In3GaAl2As6 (Cm), Pb substituting for In (site 2 of 3), 1 in 9 by LDA (remark: doubtful: it includes the strain energy of another functional's geometry) → substitution energy 1.3 eV
Al$_3$AgNi$_2$ (P3m1, No. 156), (11-20) surface plane, film thickness 4.2 Å by PBEsol → electron work function 4.5 eV
KLiSe (P4/nmm) by HSE06 → calculated VBM–CBM gap 3.7 eV
Al$_4$InP$_4$As (Imm2, No. 44) by PBEsol → average volume per atom 22 Å³/atom
La2Ru2Ga2C (C2/m) by MACE-MPA-0 (machine-learned potential) → heat of formation -0.5 eV per atom
β-TeI, 2D slab, 2-layer-thick film by vdW-DF3-opt1 → electron affinity χ 5.0 eV
NaCsTe (P4/nmm, No. 129), (100) surface plane, film thickness 10.5 Å by HSE06 → ionisation energy 4.0 eV
Ga$_4$NiPd$_2$Ca (R-3m, No. 166), cobalt at the palladium position, substituted fraction x = 1/8 by HSE06 → substitution energy 1.7 eV
clinopyroxene MnCaSi$_2$O$_6$ by PBEsol (remark: not the ground state) → calculated widest band gap in the vicinity of the Fermi level 1.761 eV, calculated energy gap between occupied and unoccupied states 1.761 eV
Rh$_5$ZrSc$_4$ (P4/mmm, No. 123), (110) surface plane, film thickness 9.0 Å by HSE03 → calculated VBM–CBM gap 0.0 eV
NiRhCaSi$_2$ (I-4m2, No. 119), (100) surface plane, film thickness 4.0 Å by r2SCAN → density of electronic states g(E) within roughly 0.2 eV on either side of the Fermi level 0.514 states/eV per atom
CrLiSe$_2$ (R-3m, No. 166) by PBEsol → G$_{Hill}$ 33.14 GPa, Hill Young's modulus E$_H$ 82.93 GPa, single-crystal elastic constant C11 123.4 GPa, single-crystal elastic constant C12 34.75 GPa, single-crystal elastic constant C13 30.97 GPa, single-crystal elastic constant C33 74.76 GPa
SmLa$_3$N$_4$ (Pm-3m, No. 221) by HSE06 → net magnetization 0.6 Bohr magnetons per atom
CuSn$_3$O$_4$, arsenic at the oxygen position (next to 1 Cu) in a sheet, with 6.25% arsenic by PBEsol (remark: doubtful) → electron work function 4.8 eV
AgPd$_3$S$_4$ (P4$_2$/m, No. 84), selenium at the sulfur position, substituted fraction x = 1/16 by r2SCAN → substitution energy 0.2 eV
RhNaS$_2$ (P-3m1, No. 164) by GW (G₀W₀@r²SCAN) → calculated E$_g$ (direct) 1.854 eV
SrLaAsS (R3m), (11-20) surface, 4.3 Å film by SCAN → calculated E$_g$ (direct) 1.940 eV
MgBa$_2$AsSb (Cmc2$_1$, No. 36), (100) surface plane, film thickness 7.1 Å by SG4 → calculated E$_g$ (direct) 0.470 eV
Sn$_3$Cu$_8$Sc (P3m1, No. 156), neutral tin vacancy (next to 12 Cu and 4 Sn), supercell size: 36 atoms, reference: pure elements by PBEsol → E$_{form}$ 0.3 eV
Bi$_4$ZnRh (P4/mmm, No. 123) by r2SCAN → lattice parameter a 4.791 Å, c 6.962 Å, theoretical density 10.44 g/cc, average distance from each atom to its closest neighbor 2.925 Å, mean interatomic distance between zinc and its 8 nearest neighbouring atoms 3.017 Å
B$_4$CO$_4$ (I-4, No. 82), (110) surface plane, film thickness 4.0 Å by HISS → calculated VBM–CBM gap 6.0 eV
L12 Co$_3$Ti (Pm-3m, No. 221), (311) surface plane, film thickness 5.3 Å by PBEsol → electron work function 4.3 eV
Pt$_2$RhSc (P4/mmm, No. 123), hafnium at the scandium position, substituted fraction x = 1/8 by MACE-MPA-0 (machine-learned potential) → substitution energy -0.5 eV
ZnSiO3 (Ibam) by rev-vdW-DF2 → calculated widest band gap in the vicinity of the Fermi level 3.422 eV, calculated energy gap between occupied and unoccupied states 3.422 eV